DFT results

HSE06 on r2SCAN geometries gives interstitial Hf at the perfect screw dislocation in elemental silicon (Si) (Fd-3m) (Burgers vector 1/2⟨110⟩, line along ⟨110⟩, core structure: glide set, reconstructed with a double period, one defect per 15.4 Å of line) (remark: not checked against measurements) a bulk defect level (0/-1) above E_v of 1.10 eV.